Simulation summary

Zn₂PdNb, (110) film, about 8 Å thick (on the ordered crystal's own axes), with Ti for the outermost Nb by DFT (PBEsol) -> computed electronic band gap 0.00 eV